DFT results

SrAl$_2$O$_4$ in #4, temperature: 600; Boltzmann equation in PET-MAD, on a structure that the potential relaxed and DFT didn't; mean lattice thermal conductivity at 600 K by the Boltzmann equation in a learned potential 1.71 W/(m K); lattice thermal conductivity in its best direction at 600 K by the Boltzmann equation in a learned potential 2.02 W/(m K); lattice thermal conductivity in its worst direction at 600 K by the Boltzmann equation in a learned potential 1.47 W/(m K); ratio of the best direction's lattice thermal conductivity to the worst's at 600 K by the Boltzmann equation in a learned potential 1.37; mean lattice thermal conductivity with one isotope of each element at 600 K by the Boltzmann equation in a learned potential 1.71 W/(m K); mean width of the phonons, as a share of their frequency, at 600 K by the Boltzmann equation in a learned potential 4.70 %
LaVO$_4$ in #14, temperature: 600; Boltzmann equation in PET-MAD, on a structure that the potential relaxed and DFT didn't; mean lattice thermal conductivity at 600 K by the Boltzmann equation in a learned potential 1.35 W/(m K); lattice thermal conductivity in its best direction at 600 K by the Boltzmann equation in a learned potential 1.51 W/(m K); lattice thermal conductivity in its worst direction at 600 K by the Boltzmann equation in a learned potential 1.22 W/(m K); ratio of the best direction's lattice thermal conductivity to the worst's at 600 K by the Boltzmann equation in a learned potential 1.24; mean lattice thermal conductivity with one isotope of each element at 600 K by the Boltzmann equation in a learned potential 1.35 W/(m K); mean width of the phonons, as a share of their frequency, at 600 K by the Boltzmann equation in a learned potential 6.65 %